DFT results

Calculations on BeGeN2 (space group I-42d) with AM05 yield an orientationally averaged effective hole mass (harmonic average) of 0.538 m_0.

Calculations on GaLaTeSe (space group Pmc21) with LMBJ yield an orientationally averaged effective hole mass (harmonic average) of 0.303 m_0.

With PET-OMat-S (machine-learned potential), we obtain for Ca3S2BrCl (space group Cm) a K_0 of 29 GPa.

Calculations on SrLi4Sb2 (space group R-3m) with DFT (PBEsol) (remark: without LO-TO splitting) yield a maximum zone-center phonon frequency (no LO-TO splitting) of 391 cm^-1.